Computed values

At the r²SCAN+rVV10 shifted to the HSE06 gap level, SmErNCl3 (C2/m) shows a refractive index at 589 nm (at 23° from a) of 2.00, a refractive index at 589 nm (at 51° from c) of 2.07 and a refractive index at 589 nm (along b) of 2.07. According to r²SCAN+rVV10 shifted to the HSE06 gap, CsGaGeSe3 (Cmcm) has a refractive index at 589 nm (along a) of 3.09, a refractive index at 589 nm (along b) of 2.76 and a refractive index at 589 nm (along c) of 2.82.